With MACE-MPA-0 (machine-learned potential), we obtain for the titanium tin oxide TiSnO4 (space group P63mc) (remark: doubtful: the cell and its end members may not have kept one structure) an energy of mixing from TiO2 and SnO2 in the P63/mmc structure of -53.81 meV/atom.